According to PBEsol+D3, the Zn_In defect in KInO₂ (space group R3̄m) (1/7 substitution) (remark: doubtful: it includes the strain energy of another functional's geometry) has a substitution energy of 2.47 eV.

According to r2SCAN, the Fe_Zn defect (site 3 of 4) in MgZn₂O₃ (space group Amm2) (1/8 substitution) (remark: doubtful: it includes the strain energy of another functional's geometry) has a substitution energy of 0.88 eV.

According to r2SCAN, the K_Na defect in NaBH₃ (space group P1̄) (1/12 substitution) has a substitution energy of -0.12 eV.

At the PBEsol level, the Cr_Ca defect in CaGe₂O₅ (space group P1̄) (1/4 substitution) shows a substitution energy of 5.05 eV.

At the r2SCAN level, the Sb_Se defect in Ba₂Ag₂NiO₂Se₂ (space group I4/mmm) (1/8 substitution) (remark: doubtful: the cells may be in different spin or electronic states, so their differences needn't come from the stated change) shows a substitution energy of 1.91 eV.

At the GAM level, the I_Se defect (site 1 of 3) in ordered GeS₀.₂₅Se₀.₇₅ (space group P2₁) (1/12 substitution) (remark: doubtful: it includes the strain energy of another functional's geometry) shows a substitution energy of 1.19 eV.

At the PBEsol level, the Bi_Ge defect in BaSrGeSe₄ (space group P2₁/m) (1/4 substitution) shows a substitution energy of 1.73 eV.

According to r2SCAN+rVV10+SOC, the I_Te defect (site 2 of 3) in ordered MoS₀.₅Se₀.₇₅Te₀.₇₅ (space group P1) (1/6 substitution) (remark: doubtful: it includes the strain energy of another functional's geometry) has a substitution energy of 0.72 eV.

At the PBEsol level, the Mn_Nb defect in NbGe₂ (space group P3₂12) (1/9 substitution) shows a substitution energy of 1.81 eV.

According to r2SCAN, Au substituting for Ti in α-Ti (space group P63/mmc) (1 in 36) has a substitution energy of -0.81 eV.

According to r2SCAN+SOC, the Al_Ga defect in Ba₂Pt₅Ga₄ (space group Fmmm) (1/12 substitution) (remark: doubtful: it includes the strain energy of another functional's geometry) has a substitution energy of -0.34 eV.

According to LDA, the C_As defect (site 1 of 4) in ordered Ga₀.₇₅Al₀.₂₅As (space group P3m1) (1/16 substitution) (remark: doubtful: it includes the strain energy of another functional's geometry) has a substitution energy of 2.67 eV.

According to r2SCAN, the Ti_V defect in A15 V₃Sn (1/24 substitution) has a substitution energy of -0.09 eV.

According to MS-B86bl, Al substituting for Sn (next to 3 Si and 1 Sn) in Sn5Ge7Si4 (space group P3m1) (1 in 15) (remark: doubtful: it includes the strain energy of another functional's geometry) has a substitution energy of -0.28 eV.

At the r2SCAN+SOC level, Nb substituting for Ta in Ta2Ru5As (space group Pbam) (1 in 8) (remark: doubtful: it includes the strain energy of another functional's geometry) shows a substitution energy of 0.20 eV.

According to MS-PBEl, the Au_Cu defect in BaCu₂Al₃ (space group Cmcm) (1/8 substitution) (remark: doubtful: it includes the strain energy of another functional's geometry) has a substitution energy of -0.89 eV.

According to GAM, Br substituting for C in rock-salt HfC (space group Fm-3m) (1 in 16) has a substitution energy of 2.66 eV.

At the HSE06 level, Cl substituting for Se in rock-salt ScSe (space group Fm-3m) (1 in 16) (remark: doubtful: it includes the strain energy of another functional's geometry) shows a substitution energy of 1.34 eV.

According to PBEsol, the Cd_Bi defect in LaNiBi (space group P6₃/mmc) (1/12 substitution) has a substitution energy of 1.64 eV.

According to LDA, Cl substituting for F in Rb2ZrF6 (space group P-3m1) (1 in 18) (remark: doubtful: it includes the strain energy of another functional's geometry) has a substitution energy of 2.54 eV.

According to r2SCAN+SOC, the Pb_Ca defect in CaYSe₂ (space group P4/mmm) (1/8 substitution) (remark: doubtful: it includes the strain energy of another functional's geometry) has a substitution energy of 4.15 eV.

According to MACE-MPA-0 (machine-learned potential), the N_C defect in Ta₄NbC₄ (space group I4/m) (1/16 substitution) has a substitution energy of -0.66 eV.

According to HSE06, the As_Si defect (site 2 of 4) in ordered Sn₀.₄Ge₀.₂Si₀.₄ (space group P1) (1/12 substitution) (remark: doubtful: it includes the strain energy of another functional's geometry) has a substitution energy of 0.53 eV.

According to r2SCAN, the Si_Ga defect in BaMgGa (space group P4/nmm) (1/8 substitution) has a substitution energy of -0.19 eV.